Simulation summary

aqueous [Rh(C₂H₃O₂)(H₂O)₅]²⁺ ion, octahedral, singlet, ligand bound by 1 carboxyl O; ligand, in any protonation state: acetate
functional: ωB97M-V/SMD//B3LYP-D4 with no outer waters
Wiberg index of the rhodium–carboxyl oxygen bond: 0.48
minimum rhodium–water Wiberg bond index: 0.30
maximum Rh–OH₂ Wiberg bond index: 0.41